DFT results

We ran r2SCAN+U on a neutral F vacancy in chromous fluoride (space group P21/c) (F-rich) and found that its formation enthalpy is 5.7 eV.

We ran r2SCAN+rVV10 with HSE06 band edges on a Bi vacancy in Ba2MgBi2 (space group Cmc21) (4a position with (x, y, z) = (0, 0.44, 0.79)) and found that its trap level E_t − E_v (+2/+1) is 0.42 eV, its trap depth E_c − E_t (+2/+1) is 0.54 eV, its trap level E_t − E_v (+1/0) is 0.90 eV and its trap depth E_c − E_t (+1/0) is 0.05 eV.

We ran r2SCAN+rVV10 on the (001) surface of Mn3Sb4(N2H4)2(OH)2S8 (space group P-1) (ending in Sb over S, S, Sb and S) and found that its out-of-plane displacement of outer antimony atoms (positive away from the slab centre) is -0.18 Å.

We ran DFT-HSE06 on a Ga vacancy in indium gallium zinc oxide (space group P2/m) (modeled as an ordered alloy) (remark: the host may rearrange around v_Ga(0); v_Ga can rearrange into a lower defect) and found that its trap level E_t − E_v (0/-3) is 1.64 eV and its trap depth E_c − E_t (0/-3) is 1.34 eV.